GaP (F-43m) with a substitutional carbon concentration of 1.5×10²¹ cm⁻³ (6.25% of the gallium sublattice), periodic dopants in the neutral charge state, lattice vectors of the r2SCAN-relaxed undoped host, spin-orbit effects omitted by HSE06 on r2SCAN geometries (remark: not checked against measurements; one dopant per cell can't show mixed charge states) => free carriers per dopant in the host bands 0.00